r2SCAN+rVV10 gives NiSr2Si (space group R3m, rhombohedral) a plasma frequency of 2.53 eV, an rms electron group velocity at EF of 2.92 ×10⁵ m/s, a ρλ of 29.7 ×10⁻¹⁶ Ω m², a minimum plasma frequency of 0.75 eV, a highest plasma frequency ωp in any direction of 3.05 eV and an electrical resistivity times electron mean free path (ρ·λ) for transport along the best axis of 21.3 ×10⁻¹⁶ Ω m².

r2SCAN+rVV10 predicts that IrBa6Te2I3 (space group C2/m, monoclinic) has a plasma frequency of 0.48 eV, an rms electron group velocity at EF of 1.06 ×10⁵ m/s, a ρλ of 247 ×10⁻¹⁶ Ω m², a minimum plasma frequency of 0.15 eV, a highest plasma frequency ωp in any direction of 0.69 eV and an electrical resistivity times electron mean free path (ρ·λ) for transport along the best axis of 131 ×10⁻¹⁶ Ω m².

r2SCAN+rVV10 predicts that FeCaSi (space group Cmme, orthorhombic) has a plasma frequency of 1.32 eV, an rms electron group velocity at EF of 3.65 ×10⁵ m/s, a ρλ of 106 ×10⁻¹⁶ Ω m², a minimum plasma frequency of 0.38 eV, a highest plasma frequency ωp in any direction of 2.07 eV and an electrical resistivity times electron mean free path (ρ·λ) for transport along the best axis of 44.5 ×10⁻¹⁶ Ω m².

r2SCAN meta-GGA predicts that InIrFeZr (space group F-43m, cubic) has a plasma frequency of 3.21 eV, an rms electron group velocity at EF of 4.44 ×10⁵ m/s and a ρλ of 22.3 ×10⁻¹⁶ Ω m².

r2SCAN meta-GGA gives Pd2Cr3 (space group C2/m, monoclinic) a plasma frequency of 3.46 eV, an rms electron group velocity at EF of 3.38 ×10⁵ m/s, a ρλ of 15.3 ×10⁻¹⁶ Ω m², a minimum plasma frequency of 3.00 eV, a highest plasma frequency ωp in any direction of 3.67 eV and an electrical resistivity times electron mean free path (ρ·λ) for transport along the best axis of 13.3 ×10⁻¹⁶ Ω m².

r2SCAN+rVV10 gives GaAu2Ba6 (space group Fmmm, orthorhombic) a plasma frequency of 1.99 eV, an rms electron group velocity at EF of 3.00 ×10⁵ m/s, a ρλ of 40.2 ×10⁻¹⁶ Ω m², a minimum plasma frequency of 1.42 eV, a highest plasma frequency ωp in any direction of 2.40 eV and an electrical resistivity times electron mean free path (ρ·λ) for transport along the best axis of 27.3 ×10⁻¹⁶ Ω m².

r2SCAN meta-GGA gives Ni2ZrY2 (space group Immm, orthorhombic) a plasma frequency of 3.08 eV, an rms electron group velocity at EF of 2.85 ×10⁵ m/s, a ρλ of 16.5 ×10⁻¹⁶ Ω m², a minimum plasma frequency of 2.22 eV, a highest plasma frequency ωp in any direction of 3.58 eV and an electrical resistivity times electron mean free path (ρ·λ) for transport along the best axis of 13.6 ×10⁻¹⁶ Ω m².

r2SCAN meta-GGA gives CuPtZr2 (space group Amm2, orthorhombic) a plasma frequency of 3.13 eV, an rms electron group velocity at EF of 3.22 ×10⁵ m/s, a ρλ of 17.6 ×10⁻¹⁶ Ω m², a minimum plasma frequency of 2.36 eV, a highest plasma frequency ωp in any direction of 4.00 eV and an electrical resistivity times electron mean free path (ρ·λ) for transport along the best axis of 11.3 ×10⁻¹⁶ Ω m².

r2SCAN meta-GGA gives Ba3Sr2Ag2 (space group C2/m) a plasma frequency of 1.60 eV, an rms electron group velocity at EF of 2.32 ×10⁵ m/s, a ρλ of 48.2 ×10⁻¹⁶ Ω m², a minimum plasma frequency of 1.27 eV, a highest plasma frequency ωp in any direction of 1.77 eV and an electrical resistivity times electron mean free path (ρ·λ) for transport along the best axis of 41.2 ×10⁻¹⁶ Ω m².

r2SCAN meta-GGA predicts that YLa (space group P6_3/mmc, hexagonal) has a plasma frequency of 2.90 eV, an rms electron group velocity at EF of 3.30 ×10⁵ m/s, a ρλ of 20.6 ×10⁻¹⁶ Ω m², a minimum plasma frequency of 2.80 eV, a highest plasma frequency ωp in any direction of 2.95 eV and an electrical resistivity times electron mean free path (ρ·λ) for transport along the best axis of 20.1 ×10⁻¹⁶ Ω m².

r2SCAN meta-GGA gives Ca4Sr7Ba (space group Cm, monoclinic) a plasma frequency of 0.77 eV, an rms electron group velocity at EF of 1.50 ×10⁵ m/s, a ρλ of 142 ×10⁻¹⁶ Ω m², a minimum plasma frequency of 0.47 eV, a highest plasma frequency ωp in any direction of 1.10 eV and an electrical resistivity times electron mean free path (ρ·λ) for transport along the best axis of 77.4 ×10⁻¹⁶ Ω m².

r2SCAN meta-GGA predicts that AlCoTi2 (space group I4/mmm, tetragonal) has a plasma frequency of 2.29 eV, an rms electron group velocity at EF of 2.11 ×10⁵ m/s, a ρλ of 21.8 ×10⁻¹⁶ Ω m², a minimum plasma frequency of 1.87 eV, a highest plasma frequency ωp in any direction of 2.47 eV and an electrical resistivity times electron mean free path (ρ·λ) for transport along the best axis of 18.8 ×10⁻¹⁶ Ω m².

r2SCAN+rVV10 gives PtCa2Sb2 (space group C2/m, monoclinic) a plasma frequency of 2.21 eV, an rms electron group velocity at EF of 4.03 ×10⁵ m/s, a ρλ of 44.0 ×10⁻¹⁶ Ω m², a minimum plasma frequency of 1.53 eV, a highest plasma frequency ωp in any direction of 2.70 eV and an electrical resistivity times electron mean free path (ρ·λ) for transport along the best axis of 32.5 ×10⁻¹⁶ Ω m².

r2SCAN+rVV10 gives HgCsN (space group C2/m, monoclinic) a plasma frequency of 2.69 eV, an rms electron group velocity at EF of 4.03 ×10⁵ m/s, a ρλ of 33.1 ×10⁻¹⁶ Ω m², a minimum plasma frequency of 0.56 eV, a highest plasma frequency ωp in any direction of 3.33 eV and an electrical resistivity times electron mean free path (ρ·λ) for transport along the best axis of 22.5 ×10⁻¹⁶ Ω m².

r2SCAN meta-GGA gives CrMnRuGe (space group I-4m2) a plasma frequency of 3.29 eV, an rms electron group velocity at EF of 3.85 ×10⁵ m/s, a ρλ of 19.1 ×10⁻¹⁶ Ω m², a minimum plasma frequency of 2.96 eV, a highest plasma frequency ωp in any direction of 3.87 eV and an electrical resistivity times electron mean free path (ρ·λ) for transport along the best axis of 15.5 ×10⁻¹⁶ Ω m².

r2SCAN meta-GGA predicts that Ca3Ga2 (space group P4/mbm) has a plasma frequency of 3.55 eV, an rms electron group velocity at EF of 4.43 ×10⁵ m/s, a ρλ of 19.4 ×10⁻¹⁶ Ω m², a minimum plasma frequency of 2.35 eV, a highest plasma frequency ωp in any direction of 5.18 eV and an electrical resistivity times electron mean free path (ρ·λ) for transport along the best axis of 10.8 ×10⁻¹⁶ Ω m².